Computed values

| crystal | space group | system | theory | volume [Å³ per atom] |
|---|---|---|---|---|
| cubic ordered Na0.5Li0.5Mn2S4 | F-43m, no. 216 | at 5 GPa | PBEsol | 16 |